Computed values

indium zinc oxide (amorphous, 5 In per 1 Zn), O atom (bonded to 3 In and 1 Zn at 2.07 to 2.19 Å), quenched structure 4, no defects / r²SCAN with semicore states (remark: such values missed their lab check; a learned potential made the glass) / NQCC C_Q for ¹⁷O 1.86 MHz
interstitial H near the interface of amorphous Al2O3 on ZnO(11-20), 2.7 Å from interface 1 in a-Al2O3, bonded to 1 O for q = +1 and to 2 Al for q = -1 / HSE06 (remark: one site in one model; one charge is only metastable; not converged with the cell's size; this method missed its lab check; includes rebonding) / ΔQ (+1/-1) 11.7 amu^½ Å
gallium zinc oxide (amorphous, 1 Ga per 2 Zn), O atom (bonded to 4 Zn; to 3 Zn without the defect; 3.29 Å from the defect) at an O vacancy with one H 3.9 Å away (charge -1; as H on metal; the missing O was bonded to 4 Zn; the metals nearest to the vacant site are Zn at 1.6 Å, Zn at 1.8 Å, Zn at 1.9 Å, Zn at 2.1 Å and Zn at 2.9 Å) / LAK on r²SCAN geometries (remark: such values missed their lab check; a learned potential made the glass; it may ionize in a larger cell; metals trap two of the electrons, and in HSE06 such forms are almost never as stable as charge +1) / NQCC C_Q for ¹⁷O -2.53 MHz
SiH(NMe2)3 adsorbed on bare hexagonal La2O3(0001), coverage 0.83 per nm², intact / HSE06-D3//r²SCAN+rVV10 (remark: not checked against measurements) / binding energy to the surface (negative if bound) -1.80 eV
wurtzite GaN (P63mc), Sn on Ga's site next to a vacancy of N, charge +1, spin 1/2, about C1 symmetry, nucleus: Sn with 3 N at 2.10 to 2.13 Å, part of the defect, 3.04 Å from the atom with the most spin / r²SCAN on HSE06 geometries / N↑ − N↓ in the atom's Voronoi cell 0.114 electrons
CH3CH2OH* dissociation to CH3CH2O* and H* on the Ir(111) surface at a Cp precoverage of 1.9 nm⁻², in-plane cell area 1.61 nm² / rev-vdW-DF2 (remark: this method missed its lab check on clean surfaces' barriers; the layer has a lower arrangement that the search missed) / activation energy from the adsorbed reactant 0.65 eV / reverse E_a relative to isolated adsorbed products 0.62 eV
F⁻-induced cleavage of the Si-C bond of Si(OH)3-CH2F in water (cluster model of an as-deposited or plasma-treated low-k film), 3 extra explicit H2O, [etchant] = 1 M, associative pathway / LC-ωPBE-D3(BJ)/SMD//B3LYP-D4 (remark: this method missed its lab check) / Gibbs energy change ΔG for forming the prereaction complex from the separated reactants at 25 °C 13.3 kJ mol⁻¹ / Gibbs free energy change at 25 °C from the separated reactants to transition state 1 (Si-F bond-forming step) 38.4 kJ mol⁻¹ / Gibbs free energy of the intermediate (adduct) relative to the separated reactants at 25 °C 31.2 kJ mol⁻¹ / Gibbs energy of the Si–C cleavage/H-transfer transition state (TS2) at 25 °C measured from the reactants at infinite separation 148.7 kJ mol⁻¹ / relative Gibbs energy of the post-reaction complex (25 °C, separated reactants as zero) -67.0 kJ mol⁻¹
splitting of surface-bound SiCl2OCH(CH3)2 into surface-bound SiClOCH(CH3)2 and one chlorine adatom on the silicon/titanium-terminated (131) face of C54 TiSi2 (a-axis shortest, c-axis longest) / RPBE//rev-vdW-DF2 / activation energy from the adsorbed reactant 0.02 eV
InGaZnO4 (amorphous, quench rate = 3 K/ps), O atom (bonded to 4 In; 3.69 Å from the defect) at an O vacancy (charge +2; the missing O was bonded to 2 In and 1 Ga; nearest metals In at 2.0 Å, Ga at 2.1 Å, Ga at 2.5 Å, In at 2.7 Å and Ga at 3.3 Å) / r²SCAN (remark: such values missed their lab check; a learned potential made the glass) / NQCC C_Q for ¹⁷O -1.24 MHz / asymmetry parameter of the nuclear quadrupole interaction 0.29
Zn2SnO4 (P4122) with Ti/(Ti+Sn) = 6.25% (7.7×10²⁰ cm⁻³), neutral dopants on a regular lattice, r2SCAN cell of the dopant-free crystal, SOC off / r²SCAN (remark: not checked against measurements) / doped-to-undoped conduction band velocity ratio at the filling level for one electron per dopant, corrected for supercell band folding 0.97 / Bloch character of the unfolded conduction band at the filling level for one electron per dopant atom 95 % / Ti-projected weight of the conduction band at the E_F expected for one electron per dopant 2.0 % / projected weight of the undoped conduction band on the atom to be replaced, at the level one electron per dopant would reach 1.3 %
the reaction SiH3CH3* → CH3* + SiH3* on Co/Si-terminated CoSi(100) precovered with 1.9 (EtCp) per nm², 1.56 nm² cell / rev-vdW-DF2 / length of the breaking C-Si bond in the transition state 2.93 angstrom / magnitude of the TS imaginary frequency with the slab atoms held fixed 238 cm^-1 / total net Bader charge of the adsorbed species in the TS geometry -0.34 e / ΔE_ZPE‡ for the forward reaction -0.04 eV
4H-SiC, substitutional Cl impurity at the C site next to a substitutional As impurity at the Si site (Cl_C–As_Si), 4H polytype, charge 0, on the Si site with 4 C at 1.89 to 1.90 Å and the C site with 4 Si at 1.88 to 1.90 Å, atom: Cl with 3 Si at 2.18 to 2.60 Å and 1 As at 2.76 Å, part of the defect / PBEsol ΔSCF on r²SCAN geometries (remark: such values missed their lab check, which had only other elements) / Cl 2p core-level shift with respect to Cl_C in the +3 charge state -2.11 eV
Al(N(CH3)2)2(ethylcyclopentadienyl) adsorbed on Al/Ru-terminated RuAl(110) / detailed balance with unit sticking on rev-vdW-DF2 (remark: this method missed its lab check on binding energies; an adsorbate's ring lies on the surface, and has nearly left its metal) / log10 of the desorption rate constant in s⁻¹ at 200 °C -21.7 / log10 of the desorption rate constant in s⁻¹ at 300 °C -13.9 / log10 of the desorption rate constant in s⁻¹ at 400 °C -8.4
ordered PbZr0.5Ti0.5O3 (No. 160), substitutional Cr impurity at the Pb site (Cr_Pb), 3a site, CN = 9 (O), d_avg = 2.77 Å / r²SCAN with HSE06 band edges (remark: a lower state may be missing; less sure for a partly filled d or f shell; the host's gap is unsure; this method missed its lab check) / (+3/+4) transition level above the valence band 0.45 eV / (+3/+4) transition level below the conduction band 3.43 eV / (+1/+3) transition level above the valence band 1.40 eV / (+1/+3) transition level below the conduction band 2.48 eV / (0/+1) donor level above the valence band 2.15 eV / (0/+1) donor level below the conduction band 1.72 eV
the reaction Zr(N(CH3)2)3(Cp)* → Zr(N(CH3)2)2(Cp)* + N(CH3)2* on Si-terminated ZrSi2(021) (axes c < a < b) / optB88-vdW//rev-vdW-DF2 (remark: this method puts whole depositions too far uphill) / surface reaction energy ΔE, each adsorbate in its own cell -1.91 eV
a-InGaZnO (In:Ga:Zn = 3:2:1), O atom (bonded to 2 In and 1 Ga; 3.11 Å from the defect) at an O vacancy holding one H (charge -1; as H on metal; the missing O was bonded to 2 In and 1 Ga; nearest metals Ga at 1.7 Å, In at 1.8 Å, In at 2.2 Å, Ga at 3.1 Å and Ga at 3.4 Å) / r²SCAN (remark: not checked against measurements; a learned potential made the glass; it may ionize in a larger cell; metals trap two of the electrons, and in HSE06 such forms are almost never as stable as charge +1; without the cell's charged background, about 0.2 eV higher per unit of positive charge; with the core hole its sign may differ) / O 1s BE shift (initial state only) vs. mean O BE of the defect-free film 0.06 eV / O 1s binding energy shift in the initial-state approximation, relative to the same atom without the defect 0.09 eV